DFT results

| crystal | symmetry | case | method | result |
|---|---|---|---|---|
| barium pernitride | P4_2/mnm | - | r2SCAN+D3 | minimum plasma energy over polarizations 3.17 eV; solar absorptance of a flat surface 40 % |
| Na2InPb | Pmmm | wavelength: 633, thickness: 10 | GGA-PBEsol | minimum plasma energy over polarizations 5.53 eV; reflectance at 633 nm 78 %; localised surface plasmon Q factor (−ε1/ε2) for 633 nm light 1.26; CIE L* 92; CIELAB a* -8; b* 16 |
| Hg2Cs | Imma | wavelength: 555, thickness: 10 | GGA-PBEsol | minimum plasma energy over polarizations 2.69 eV; Ep,mid/Ep,max of the three principal plasma energies 0.89; reflectance at 555 nm 35 %; localised surface plasmon Q factor (−ε1/ε2) for 555 nm light 0.00; CIE L* 65; CIELAB a* -7 |
| In2Au2MgLi3 | P-4m2 | - | r²SCAN | minimum plasma energy over polarizations 7.01 eV; solar absorptance of a flat surface 25 %; localised surface plasmon Q factor (−ε1/ε2) for 633 nm light 3.60; reflectance at 633 nm 86 %; visible light transmittance of a film 10 nm thick 72 %; polarization-dependent reflectance difference (633 nm) 1 points |
| HgCu2S3 | Imm2 | - | r²SCAN | minimum plasma energy over polarizations 2.81 eV; solar absorptance of a flat surface 46 %; visible light transmittance of a film 200 nm thick 15 % |
| BiCa3F4 | P4/mmm | - | r2SCAN+rVV10 | minimum plasma energy over polarizations 0.03 eV; solar absorptance of a flat surface 45 %; localised surface plasmon Q factor (−ε1/ε2) for 633 nm light 1.84; reflectance at 633 nm 65 % |
| TlIBr | I4/mmm | - | r2SCAN+rVV10 | minimum plasma energy over polarizations 0.14 eV; solar absorptance of a flat surface 46 %; localised surface plasmon Q factor (−ε1/ε2) for 633 nm light 1.61; reflectance at 633 nm 63 %; polarization-dependent reflectance difference (633 nm) 72 points |
| Be2NaAs2 | Pnma | - | r2SCAN+rVV10 | minimum plasma energy over polarizations 1.88 eV; solar absorptance of a flat surface 57 %; localised surface plasmon Q factor (−ε1/ε2) for 633 nm light 0.19; reflectance at 633 nm 39 %; visible light transmittance of a film 10 nm thick 73 %; polarization-dependent reflectance difference (633 nm) 42 points |
| TiScN2 | R-3m | - | r²SCAN | minimum plasma energy over polarizations 5.62 eV; solar absorptance of a flat surface 46 %; visible light transmittance of a film 200 nm thick 1 %; Ep,mid/Ep,max of the three principal plasma energies 1 |
| Pd3Mg3GeSb2 | P3m1 | - | r²SCAN | minimum plasma energy over polarizations 4.80 eV; solar absorptance of a flat surface 29 %; localised surface plasmon Q factor (−ε1/ε2) for 633 nm light 3.08; reflectance at 633 nm 81 %; visible light transmittance of a film 10 nm thick 81 %; polarization-dependent reflectance difference (633 nm) 3 points |
| strontium subnitride | R-3m | - | r²SCAN | minimum plasma energy over polarizations 1.05 eV; solar absorptance of a flat surface 70 %; localised surface plasmon Q factor (−ε1/ε2) for 633 nm light 0.00; reflectance at 633 nm 21 %; visible light transmittance of a film 10 nm thick 62 % |
| PtThP | I4_1md | wavelength: 633, thickness: 10 | GGA-PBEsol | minimum plasma energy over polarizations 1.96 eV; Ep,mid/Ep,max of the three principal plasma energies 1; reflectance at 633 nm 43 %; localised surface plasmon Q factor (−ε1/ε2) for 633 nm light 0.00; CIE L* 72; CIELAB a* -2 |
| palladium monotelluride | P6_3/mmc | wavelength: 633, thickness: 10 | GGA-PBEsol | minimum plasma energy over polarizations 5.16 eV |
| Cu3S2 | Pn-3m | - | r²SCAN | minimum plasma energy over polarizations 3.89 eV; solar absorptance of a flat surface 58 %; visible light transmittance of a film 200 nm thick 15 %; reflectance at 633 nm 7 %; localised surface plasmon Q factor (−ε1/ε2) for 633 nm light 0.00; polarization-dependent reflectance difference (633 nm) 0 points |
| MgAgSb | F-43m | - | r²SCAN | minimum plasma energy over polarizations 2.48 eV; solar absorptance of a flat surface 57 %; localised surface plasmon Q factor (−ε1/ε2) for 250 nm light 0.90; reflectance at 250 nm 61 %; visible light transmittance of a film 10 nm thick 27 % |
| Nb6PdAu | Pm-3 | wavelength: 633, thickness: 10 | r²SCAN | minimum plasma energy over polarizations 3.48 eV; reflectance at 633 nm 65 %; localised surface plasmon Q factor (−ε1/ε2) for 633 nm light 0.21; CIE L* 85; CIELAB a* 0.00; b* -1 |
| Al2PtLi | Fm-3m | - | r²SCAN | minimum plasma energy over polarizations 7.14 eV; solar absorptance of a flat surface 30 %; localised surface plasmon Q factor (−ε1/ε2) for 633 nm light 3.57; reflectance at 633 nm 82 %; visible light transmittance of a film 10 nm thick 85 %; polarization-dependent reflectance difference (633 nm) 0 points |
| AuNa3 | Cmme | wavelength: 633, thickness: 10 | GGA-PBEsol | minimum plasma energy over polarizations 4.31 eV; hyperbolic bandwidth 0.00 eV |
| Li3Cu2P2 | P-4m2 | wavelength: 633, thickness: 10 | GGA-PBEsol | minimum plasma energy over polarizations 4.41 eV; Ep,mid/Ep,max of the three principal plasma energies 1; photon-energy span of the optically clear window above the lowest-lying plasmon mode 0.90 eV; reflectance at 633 nm 6 %; localised surface plasmon Q factor (−ε1/ε2) for 633 nm light 0.00; CIE L* 46 |
| Mg2Pt2B | P4/mbm | wavelength: 633, thickness: 10 | GGA-PBEsol | minimum plasma energy over polarizations 4.49 eV; reflectance at 633 nm 47 %; localised surface plasmon Q factor (−ε1/ε2) for 633 nm light 0.00; CIE L* 73; CIELAB a* 2; b* -5 |
| Sn2CaLi2 | I4/mmm | wavelength: 633, thickness: 10 | GGA-PBE | minimum plasma energy over polarizations 3.16 eV; first plasmon energy 11.86 eV; CIE L* 76; hyperbolic bandwidth 0.00 eV |
| NaCu2S2 | P-3m1 | - | r2SCAN+rVV10 | minimum plasma energy over polarizations 1.57 eV; localised surface plasmon Q factor (−ε1/ε2) for 633 nm light 0.00 |
| BaPtBi | P-6m2 | wavelength: 633, thickness: 10 | GGA-PBEsol | minimum plasma energy over polarizations 2.44 eV; Ep,mid/Ep,max of the three principal plasma energies 1; reflectance at 633 nm 53 %; localised surface plasmon Q factor (−ε1/ε2) for 633 nm light 0.19; CIE L* 73; CIELAB a* 4 |
| In3Li2 | I4_1/amd | - | r²SCAN | minimum plasma energy over polarizations 4.91 eV; solar absorptance of a flat surface 43 %; localised surface plasmon Q factor (−ε1/ε2) for 532 nm light 0.00; reflectance at 532 nm 47 %; visible light transmittance of a film 10 nm thick 29 %; polarization-dependent reflectance difference (532 nm) 5 points |
| Ca2Mg2Cd | I4/mmm | wavelength: 532, thickness: 10 | GGA-PBEsol | minimum plasma energy over polarizations 5.36 eV; reflectance at 532 nm 77 %; localised surface plasmon Q factor (−ε1/ε2) for 532 nm light 1.88; CIE L* 91; CIELAB a* 0.00; b* 7 |
| Li2PtP | P63/mmc | wavelength: 633, thickness: 10 | r²SCAN | minimum plasma energy over polarizations 1.56 eV; reflectance at 633 nm 56 %; localised surface plasmon Q factor (−ε1/ε2) for 633 nm light 0.69; CIE L* 75; CIELAB a* 5; b* 6 |
| Ru2YP2 | I4/mmm | wavelength: 633, thickness: 10 | GGA-PBEsol | minimum plasma energy over polarizations 3.78 eV; reflectance at 633 nm 49 %; localised surface plasmon Q factor (−ε1/ε2) for 633 nm light 0.00; CIE L* 73; CIELAB a* 2; b* 4 |
| Bi4Rb5 | C2/m | - | r2SCAN+rVV10 | minimum plasma energy over polarizations 0.35 eV; solar absorptance of a flat surface 73 %; localised surface plasmon Q factor (−ε1/ε2) for 555 nm light 0.00; reflectance at 555 nm 23 %; visible light transmittance of a film 10 nm thick 54 %; polarization-dependent reflectance difference (555 nm) 15 points |
| B2 AlPd | Pm-3m | - | r2SCAN+rVV10 | minimum plasma energy over polarizations 8.31 eV; solar absorptance of a flat surface 24 %; localised surface plasmon Q factor (−ε1/ε2) for 532 nm light 0.43; reflectance at 532 nm 33 %; visible light transmittance of a film 10 nm thick 77 %; polarization-dependent reflectance difference (532 nm) 0 points |
| AgAl4 | P63/mmc | wavelength: 633, thickness: 10 | r2SCAN+rVV10 | minimum plasma energy over polarizations 7.63 eV; reflectance at 633 nm 84 %; localised surface plasmon Q factor (−ε1/ε2) for 633 nm light 1.31; CIE L* 94; CIELAB a* -1; b* -1 |
| CdPtCa | P-62m | wavelength: 633, thickness: 10 | r²SCAN | minimum plasma energy over polarizations 3.99 eV; Ep,mid/Ep,max of the three principal plasma energies 1; reflectance at 633 nm 64 %; localised surface plasmon Q factor (−ε1/ε2) for 633 nm light 0.60; CIE L* 83; CIELAB a* -1 |
| GaCaLi | Pnma | wavelength: 350, thickness: 10 | GGA-PBEsol | minimum plasma energy over polarizations 3.43 eV; Ep,mid/Ep,max of the three principal plasma energies 0.99; reflectance at 350 nm 38 %; localised surface plasmon Q factor (−ε1/ε2) for 350 nm light 0.34; CIE L* 86; CIELAB a* -1 |